Calculated properties

monoclinic BaBr2F2Mg in Cm by RPBE -> formation energy -2.81 eV/atom